First-principles data

| formula | symmetry | system | functional | remark | result | lab value |
|---|---|---|---|---|---|---|
| tetragonal TaTiSe | P4/nmm, no. 129 | - | rVV10 | - | V/N 19.2 Å³/atom | - |
| trigonal V₂Ta₃CN₄ | P3m1, no. 156 | - | SevenNet-l3i5 (machine-learned potential) | - | V/N 10.4 Å³/atom | - |
| monoclinic BaO₄ | C2/c, no. 15 | - | r2SCAN meta-GGA | - | average distance d_avg from Ba to the 14 nearest atoms 2.919 Å | - |
| trigonal La₃Sb₂Te | P-3m1, no. 164 | - | DFT (PBEsol) | - | ρλ perpendicular to the c-axis 26.58 10⁻¹⁶ Ω m²; ρλ along the c-axis 27.62 10⁻¹⁶ Ω m²; Poisson's ratio (Voigt–Reuss–Hill average) 0.275; polycrystalline longitudinal elastic wave velocity vl 3.914 km/s; transverse wave speed cT in a polycrystalline solid 2.182 km/s; Debye temperature from elastic constants 224.8 K | - |
| tetragonal Ga₂AgLiTe₄ | I-4, no. 82 | - | DFT (PBEsol) | - | Debye temperature from elastic constants 181.2 K | - |
| orthorhombic strontium thioaluminate (SrAl₂S₄) | Cccm, no. 66 | using the SrAl₂Se₄ cell parameters | HSE12 | - | computed VBM–CBM gap 4.75 eV | - |
| orthorhombic Ga₆PSb₅ | Pmm2, no. 25 | - | r2SCAN meta-GGA | - | ρ 5.377 g/cc; mean nearest-neighbour distance 2.557 Å; unit-cell parameter a 4.261 Å; unit-cell parameter b 12.80 Å; unit-cell edge length c 5.992 Å; average distance from the Ga site to its 4 nearest neighbors 2.608 Å | - |
| rhombohedral NiV₃Hf₂ | R-3m, no. 166 | - | HSE06 hybrid DFT | - | ΔHf -0.12 eV atom⁻¹ | - |
| Mo2GaC MAX phase | P63/mmc | +2% biaxial strain in the (0001) plane | DFT (PBEsol) | - | lowest Γ-point phonon frequency excluding acoustic modes (imaginary reported as negative) 83.78 1/cm | - |
| cubic GaZnCoAg | F-43m, no. 216 | - | HSE06 hybrid DFT | - | computed VBM–CBM gap 0.00 eV | - |
| rhombohedral Al₂B₃N₅ | R3m, no. 160 | under biaxial strain of -0.75% in the (0001) plane | HSE06 hybrid DFT | - | computed minimum direct band gap 5.063 eV | - |
| tetragonal hafnium titanate (HfTiO₄) | I4₁/amd, no. 141 | - | DSH | - | computed VBM–CBM gap 6.38 eV | HfTiO4 (orthorhombic, Pbcn): optical gap 3.42 eV (nanostructure, nanocrystalline sputtered film, allowed indirect transition, optical transmission) |
| cubic TaZrBa₂O₆ | Fm-3m, no. 225 | - | HSE06 hybrid DFT | - | computed VBM–CBM gap 0.00 eV | - |
| FrPbF3 | Pm-3m | - | r2SCAN meta-GGA | - | unit-cell parameter a 4.854 Å; ρ 7.073 g/cc; mean nearest-neighbour distance 2.628 Å; average distance d_avg from Fr to the 12 nearest atoms 3.432 Å | - |
| Rb2SnCd2Te4 | C2/m | on the lattice of Rb2SnZn2Te4 | r2SCAN meta-GGA | - | lowest Γ-point phonon frequency excluding acoustic modes (imaginary reported as negative) 37.00 1/cm | - |
| cubic Ni₃RuSi₈ | Pm-3m, no. 221 | under biaxial strain of +0.8% in the (001) plane | r2SCAN meta-GGA | doubtful | E(ε) − E(0) 0.655 meV per atom | - |